r2SCAN+rVV10 gives Tl4BrCl3 [Im-3m, #229] a formation energy of -1.14 eV per atom.

r2SCAN predicts that SrNdAlGeO6 [C2/c, #15] has a formation energy of -3.03 eV per atom.

r2SCAN gives Mg3Cr2F12 [P21/c] a formation energy of -3.46 eV per atom.

HSE06+D3 predicts that Ru8PdPt [R3m, #160] has a formation energy of 0.02 eV per atom.

r2SCAN predicts that BeZn2Si3As6 [I-42d, #122] has a formation energy of -0.27 eV per atom.

LDA gives Ni5Zn8 [I-43m, #217] a formation energy of -0.22 eV per atom.

r2SCAN+rVV10 gives Cs3Ta18W12Sn2Sb4 [C2/m, #12] a formation energy of -0.08 eV per atom.

r2SCAN gives SrAcAlTiO6 [P42/mmc, #131] a formation energy of -3.54 eV per atom.

r2SCAN predicts that Mn5Ir4B24 [P2/m] has a formation energy of -0.18 eV per atom.

r2SCAN+U gives MgAl2TiO6 [R3, #146] a formation energy of -3.29 eV per atom.

HSE06 gives LiLa7Ni8O16(O2)8 [P1, #1] a formation energy of -1.64 eV per atom.

r2SCAN predicts that WMoC [Pca21, #29] has a formation energy of -0.08 eV per atom.

PBEsol gives BaSe3S4 [P3, #143] a formation energy of -0.51 eV per atom.

HSE06 gives Sr5CaSi2O10 [P21, #4] a formation energy of -3.04 eV per atom.

r2SCAN gives Ba5O4Te [Cmcm] a formation energy of -2.52 eV per atom.

r2SCAN+rVV10 gives Ag8Hg4Sn3MoTe8Se8 [C2, #5] a formation energy of -0.16 eV per atom.